First-principles data

Calculations on the reaction O-H* + SnCl4 → O-SnCl3* + HCl on a-SiO$_{2}$ (4.1 OH/nm²) (1.45 nm² cell, gas at 10 Pa) with transition-state theory on HSE06-D3(BJ)//r²SCAN+rVV10 (remark: r2SCAN+rVV10 missed its lab check on sticking probabilities; a lower path may exist; one patch of a glass that a learned potential made; the slab has a lower form) yield an activation energy for reaction out of the adsorbed state from the Arrhenius equation at 250 °C of 0.73 eV, a log10[k(250 °C)/s⁻¹] for the adsorbed precursor state reacting of 4.7, a decadic logarithm of the reverse reaction rate constant, k in s⁻¹, at 250 °C of 10.9 and a log10 of the reaction probability at 250 °C of -4.6.